First-principles data

Task: estimate the r2SCAN meta-GGA result for orthorhombic Ni-Pd compound Ni₅Pd (space group Cmmm).
Answer: average energy of a set of vacancies 1.18 eV

Task: estimate the r2SCAN meta-GGA result for hexagonal Ni-Ga compound Ni₃Ga (space group P6₃/mmc).
Answer: average energy of a set of vacancies 1.47 eV

Task: estimate the r2SCAN meta-GGA result for orthorhombic Sr₂Ga₃Ge (strontium gallium germanide) (space group Fmmm).
Answer: average energy of a set of vacancies 1.83 eV

Q: What does r2SCAN meta-GGA give for tetragonal Pt₂Si?
A: The average energy of a set of vacancies is 1.18 eV.

Task: estimate the r2SCAN meta-GGA result for TiRhSi (space group Pnma).
Answer: average energy of a set of vacancies 2.24 eV

Task: estimate the r2SCAN meta-GGA result for Nd5Ir2Bi (space group I4/mcm).
Answer: average energy of a set of vacancies 1.00 eV

Task: estimate the r2SCAN meta-GGA result for alpha-ThSi2-type LaSi₂.
Answer: average energy of a set of vacancies 0.81 eV

Q: What does r2SCAN meta-GGA give for orthorhombic La-Zn-Al compound La₃Zn₃Al₂ (space group Cmcm)?
A: The average energy of a set of vacancies is 1.35 eV.

Q: What does r2SCAN meta-GGA give for tetragonal Nb₅Si₃ (niobium silicide) (space group I4/mcm)?
A: The average energy of a set of vacancies is 2.21 eV.

Task: estimate the r2SCAN+rVV10 result for orthorhombic Sr-Pd-In compound SrPdIn₂ (space group Cmcm).
Answer: average energy of a set of vacancies 1.19 eV

Q: What does r2SCAN meta-GGA give for hexagonal Sc-Mn-Ga-Sn compound ScMn₆GaSn₅ (space group P6̄m2)?
A: The average energy of a set of vacancies is 1.11 eV.

Task: estimate the r2SCAN meta-GGA result for orthorhombic Ba-In-Sn compound Ba₃In₂Sn₂ (space group Immm).
Answer: average energy of a set of vacancies 1.40 eV

Task: estimate the r2SCAN+rVV10 result for LaNi4Pt (space group Cmmm).
Answer: average energy of a set of vacancies 1.56 eV

Q: What does DFT (PBEsol) give for monoclinic Ba-Ca compound Ba₆Ca₇ (space group C2/m)?
A: The average energy of a set of vacancies is 0.87 eV.

Task: estimate the r2SCAN meta-GGA result for monoclinic La₄Sn₅Si₂ (lanthanum tin silicide) (space group P2/m).
Answer: average energy of a set of vacancies 1.01 eV

Q: What does r2SCAN meta-GGA give for hexagonal Fe-Ga-Al compound FeGa₂Al₆ (space group P6̄2m)?
A: The average energy of a set of vacancies is 0.71 eV.

Q: What does r2SCAN meta-GGA give for orthorhombic MgCoSi₂ (magnesium cobalt silicide) (space group Cmcm)?
A: The average energy of a set of vacancies is 1.57 eV.

Q: What does r2SCAN meta-GGA give for LaRh3Si2 (space group Imma)?
A: The average energy of a set of vacancies is 1.82 eV.

Q: What does r2SCAN meta-GGA give for ZrMnSi (space group Pnma)?
A: The average energy of a set of vacancies is 2.72 eV.

Q: What does r2SCAN meta-GGA give for cubic Mg-Ta-Al compound Mg₃Ta₂Al₁₈ (space group Fd3̄m)?
A: The average energy of a set of vacancies is 0.91 eV.

Q: What does r2SCAN meta-GGA give for Ti5Fe3 (space group P4/mmm)?
A: The average energy of a set of vacancies is 1.06 eV.

Task: estimate the r2SCAN meta-GGA result for PuNi3-type GdFe3 (space group R-3m).
Answer: average energy of a set of vacancies 1.95 eV

Q: What does r2SCAN meta-GGA give for Fe5Ni7 (space group P4/mmm)?
A: The average energy of a set of vacancies is 1.74 eV.

Task: estimate the r2SCAN meta-GGA result for orthorhombic Sc-Sn compound Sc₅Sn₄ (space group Pnma).
Answer: average energy of a set of vacancies 1.51 eV

Task: estimate the r2SCAN meta-GGA result for tetragonal BaPdGe₃ (barium palladium germanide) (space group I4mm).
Answer: average energy of a set of vacancies 1.19 eV

Q: What does r2SCAN meta-GGA give for cubic Sc-V-Al compound ScV₂Al₂₀ (space group Fd3̄m)?
A: The average energy of a set of vacancies is 0.60 eV.

Q: What does r2SCAN meta-GGA give for rhombohedral Ca-Zn compound Ca₂Zn₇ (space group R3̄m)?
A: The average energy of a set of vacancies is 0.75 eV.

Task: estimate the r2SCAN meta-GGA result for tetragonal V₂Si (vanadium silicide) (space group I4/mcm).
Answer: average energy of a set of vacancies 2.40 eV

Task: estimate the r2SCAN meta-GGA result for hexagonal La-Zn compound LaZn₅ (space group P6/mmm).
Answer: average energy of a set of vacancies 0.64 eV

Task: estimate the r2SCAN meta-GGA result for MnFeGe (space group P-3m1).
Answer: average energy of a set of vacancies 0.68 eV

Q: What does r2SCAN meta-GGA give for orthorhombic Sr-In-Ga compound Sr₃In₃Ga₂ (space group Cmcm)?
A: The average energy of a set of vacancies is 1.23 eV.

Q: What does r2SCAN meta-GGA give for Hf2Ni3Al5 (space group Cmc21)?
A: The average energy of a set of vacancies is 1.82 eV.